Calculated properties

formula	space group	system	measured	functional	remark	result
SnBiSbS4	-	point defect Va_Sb^{×} in a sheet, 28-atom host supercell	-	r²SCAN	-	thickness between the outermost atoms 10.14 angstrom; average outward displacement of the defect's nearest neighbors 0.244 angstrom; largest displacement of a host atom 0.419 angstrom
orthorhombic Y2HfO5 (001)	No. 63	10.9-Å-thick slab	-	GGA-PBE	-	surface formation energy 1.24 J/m2
ZrSn3Se8	P-3m1	sheet, 2 layers	-	HSE	-	EA 5.66 eV
cubic NiSi2	No. 225	-	-	rev-vdW-DF2	-	calculated band gap 0.00 eV
orthorhombic CdMg3SeTe2S	No. 25	-	-	GLLB-SC	-	electron effective mass 0.24 m0
SnSSe	Cm	sheet, 1 layer	-	PBE+D3(BJ)	-	hole effective mass m_h* harmonically averaged over directions 0.402 m0
monoclinic Bi2Sb2Se3Te3	No. 12	-	-	PBE+D3(BJ)	-	formation enthalpy -0.25 eV atom⁻¹
tetragonal Ti3CN2	No. 139	-	-	GGA-PBEsol	-	mean atomic volume 9.5 Å³/atom
B1 LiCl	-	point defect Zn_Li, substitution level 1/27	-	GGA-PBEsol	-	total spin magnetic moment of the cell 1 μB; largest atomic spin magnetic moment 0.371 μB
tetragonal PdNiGe (001)	No. 129	6.2-Å-thick slab	-	GGA-PBE	-	work function φ 4.34 eV
rhombohedral ScCdInO4	No. 160	-	-	r²SCAN	-	formation enthalpy -2.31 eV atom⁻¹
B20 MnSi	P213	-	saturation moment per atom = 0.2 μB (B20, spontaneous moment per Mn; helimagnetic in zero field)	GGA-PBEsol	-	magnetic moment 0.46 μB/atom
rhombohedral ordered Sn0.75Ge0.25I2	No. 166	-	-	rVV10	-	C33 25.00 GPa; C44 5.64 GPa; highest Γ-point phonon frequency of the simulation cell 138.5 1/cm; GeI2–SnI2 mixing energy (R-3m endmembers as reference) 4.808 meV/atom; Poisson's ratio (Voigt–Reuss–Hill average) 0.319
3C-SiC (110)	-	9.3 Å thick hydrogen-passivated film	bulk SiC (3C, F-43m): band gap = 2.39 eV (298 K)	HSE06@PBE	-	calculated band gap 2.97 eV
Mg6As2BiSb	Fmm2	Se substituting for As, 1 in 10	-	r²SCAN	doubtful: it includes the strain energy of another functional's geometry	substitution energy E_sub -0.13 eV
willemite-II Si3N4	-	point defect Bi_Si, substitution level 1/12	-	GGA-PBEsol	doubtful	substitution energy E_sub 6.86 eV
GeSiO4	C2221	Al substituting for Ge, 1 in 4	-	DFT-LDA	-	total spin magnetic moment of the cell 1 μB; largest atomic spin magnetic moment 0.185 μB
rhombohedral Mg2GeSiO6	No. 146	point defect Sb_Ge, substitution level 1/4	-	GGA-PBE	-	a 4.969 angstrom; c-axis lattice parameter 13.76 angstrom; mean dopant-site bond length (CN = 6) 2.116 angstrom; relative variation of the volume per atom 2.698 %
monoclinic ScBi2SbTe6	No. 8	atomically thin sheet, layer count 2	-	GGA-PBE	doubtful	VBM depth below vacuum 4.51 eV
rhombohedral CoAgSi4 (11-20)	No. 166	3.8-Å-thick slab	-	GGA-PBEsol	-	mean nearest-neighbour distance 2.270 angstrom; separation of the film's two opposite outermost atomic planes 1.999 angstrom; shortest interatomic distance 2.185 angstrom
monoclinic ordered Cd0.2Mg0.8O	No. 8	-	-	GGA-PBE	-	calculated band gap 1.88 eV
monoclinic WIrO4 (001)	No. 14	7.8-Å-thick slab	-	DFT-LDA	-	N(E) within ~0.2 eV of E_F 0.473 states/eV per atom
trigonal TaGeSi	No. 153	-	-	GGA-PBE	doubtful: it includes the strain energy of another functional's geometry	formation enthalpy -0.30 eV atom⁻¹
orthorhombic ordered Mg0.8Zn0.2O (001)	No. 71	14.8-Å-thick slab	-	DFT-LDA	-	mean nearest-neighbour distance 2.042 angstrom; separation of the film's two opposite outermost atomic planes 13.18 angstrom; shortest interatomic distance 1.974 angstrom